Calculated properties

cuprite-type Ag<sub>2</sub>O, (111) surface plane, d<sub>slab</sub> = 5.4 Å / PBEsol / average nearest-neighbour interatomic distance: 2.051 Å / height difference between the highest and lowest nuclei in the film: 4.184 Å / smallest interatomic separation: 2.024 Å
rhombohedral Pb<sub>5</sub>Sb [#155], (10-10) surface plane, d<sub>slab</sub> = 3.4 Å / PBEsol / average nearest-neighbour interatomic distance: 3.203 Å / height difference between the highest and lowest nuclei in the film: 1.716 Å / smallest interatomic separation: 3.068 Å
orthorhombic Pb<sub>2</sub>SeTe [#26], (110) surface plane, d<sub>slab</sub> = 15.9 Å / PBEsol / average nearest-neighbour interatomic distance: 2.977 Å / height difference between the highest and lowest nuclei in the film: 12.87 Å / smallest interatomic separation: 2.879 Å
ScCu2N2Cl [P-6m2], (11-20) surface, 9.5 Å film / r2SCAN / average nearest-neighbour interatomic distance: 2.029 Å / height difference between the highest and lowest nuclei in the film: 9.330 Å / smallest interatomic separation: 1.908 Å
wurtzite AlSb, (11-20) surface plane, d<sub>slab</sub> = 6.5 Å / r2SCAN / average nearest-neighbour interatomic distance: 2.653 Å / height difference between the highest and lowest nuclei in the film: 4.822 Å / smallest interatomic separation: 2.631 Å
CrSe [P63/mmc], (11-20) surface, 3.7 Å film / PBEsol (remark: not the ground state) / average nearest-neighbour interatomic distance: 2.442 Å / height difference between the highest and lowest nuclei in the film: 2.317 Å / smallest interatomic separation: 2.442 Å
rock salt PbSe, (110) surface plane, d<sub>slab</sub> = 8.7 Å / PBE / average nearest-neighbour interatomic distance: 2.883 Å / height difference between the highest and lowest nuclei in the film: 6.473 Å / smallest interatomic separation: 2.876 Å
tetragonal NiW [#123], (110) surface plane, d<sub>slab</sub> = 5.6 Å / r2SCAN / average nearest-neighbour interatomic distance: 2.558 Å / height difference between the highest and lowest nuclei in the film: 3.641 Å / smallest interatomic separation: 2.531 Å
rutile O<sub>2</sub>V, (001) surface plane, d<sub>slab</sub> = 7.0 Å / PBEsol / average nearest-neighbour interatomic distance: 1.820 Å / height difference between the highest and lowest nuclei in the film: 5.595 Å / smallest interatomic separation: 1.758 Å
AuTeI [P21/c], (001) surface, 10.7 Å film / r2SCAN / average nearest-neighbour interatomic distance: 2.639 Å / height difference between the highest and lowest nuclei in the film: 10.98 Å / smallest interatomic separation: 2.565 Å
rhombohedral AsLi<sub>6</sub>Sb [#166], (10-10) surface plane, d<sub>slab</sub> = 5.2 Å / PBEsol / average nearest-neighbour interatomic distance: 2.494 Å / height difference between the highest and lowest nuclei in the film: 3.944 Å / smallest interatomic separation: 2.378 Å
trigonal As<sub>2</sub>Ga<sub>3</sub>Sb [#156], (11-20) surface plane, d<sub>slab</sub> = 6.3 Å / PBE / average nearest-neighbour interatomic distance: 2.522 Å / height difference between the highest and lowest nuclei in the film: 4.978 Å / smallest interatomic separation: 2.471 Å
HfTiNbN3 [Imm2], (010) surface, 6.5 Å film / PBEsol / average nearest-neighbour interatomic distance: 2.103 Å / height difference between the highest and lowest nuclei in the film: 4.580 Å / smallest interatomic separation: 2.002 Å
AsFe<sub>2</sub>PTe<sub>6</sub>, two-dimensional (2D) nanosheet / PBE / average nearest-neighbour interatomic distance: 2.509 Å / thickness excluding van der Waals radii: 3.040 Å / lattice parameter along the a axis: 6.747 Å / mean P NN distance: 2.323 Å / mean As NN distance: 2.323 Å
trigonal CrGeTe<sub>2</sub> [#164], (10-10) surface plane, d<sub>slab</sub> = 10.8 Å / PBE / average nearest-neighbour interatomic distance: 2.825 Å / height difference between the highest and lowest nuclei in the film: 9.796 Å / smallest interatomic separation: 2.744 Å
tetragonal Cd [#139], (001) surface plane, d<sub>slab</sub> = 4.3 Å / r2SCAN / average nearest-neighbour interatomic distance: 3.059 Å / height difference between the highest and lowest nuclei in the film: 3.015 Å / smallest interatomic separation: 3.015 Å